First-principles data

According to r²SCAN, Nb3Ru4Cu (space group I4/mmm) has an a-axis resistivity at 300 K of 31 micro-ohm cm and an electrical resistivity along the c axis at 300 K of 30 micro-ohm cm. According to r²SCAN, tetragonal BiSc$_3$Te$_2$ (space group I4/mmm, #139) has an a-axis resistivity at 300 K of 53 micro-ohm cm and an electrical resistivity along the c axis at 300 K of 39 micro-ohm cm. According to PBEsol, orthorhombic MnB (space group Cmcm, #63) has an a-axis resistivity at 300 K of 19 micro-ohm cm, a ρ$_b$(300 K) of 17 micro-ohm cm and an electrical resistivity along the c axis at 300 K of 22 micro-ohm cm. In experiments on MnB (Pnma), the resistivity is 57 μΩ cm (293 K). At the r²SCAN level, YHg3 (space group P63/mmc) shows an a-axis resistivity at 300 K of 27 micro-ohm cm and an electrical resistivity along the c axis at 300 K of 28 micro-ohm cm.